Q: What does RPBE//rev-vdW-DF2 give for the reaction CHCHCHCHC* + O* → CCHCHCHC* + OH* on the Ru(10-11) surface (remark: not checked against measurements)?
A: The reaction energy for separately adsorbed reactants and products is 0.27 eV.

Q: What does rev-vdW-DF2 give for the reaction MoO(PhEt)* → MoO* + PhEt* on Mo(321) (PhEt: ethylbenzene) (remark: this method puts whole depositions too far uphill)?
A: The reaction energy for separately adsorbed reactants and products is 0.06 eV.